DFT results

r²SCAN+rVV10 gives the Hf3PdNi2Al3 (10-10) surface (P-62m) (18.0 Å slab) (remark: doubtful: it includes the strain energy of another functional's geometry) a surface energy of 2.61 J/m2.